DFT results

Calculations on an O vacancy near the interface of amorphous Al2O3 on bixbyite In2O3(001) (5.2 Å into the amorphous Al2O3 from interface 1, total charge +1, reaction: H in the O vacancy → the vacancy + H on a nearby anion) with HSE (remark: one path at one site in one model; may include a change elsewhere in the stack; not checked against measurements) yield a forward activation energy of 2.43 eV.
With RPBE//r2SCAN+rVV10, we obtain for the etch step (*O)3Si(CH3) + O(g) → (*O)3Si(CH2•) + OH(g) (O• taking H) on OH-covered SiO₂ (101) surface (α-cristobalite model) with 4.9 (Si-O)3Si-OH groups per nm² (cell area 1.63 nm²) (remark: not checked against measurements; its electronic state is in doubt) a reaction energy from the separated reactants to the adsorbed products, before desorption of -0.37 eV and a ΔE_des of the gaseous product of 0.23 eV.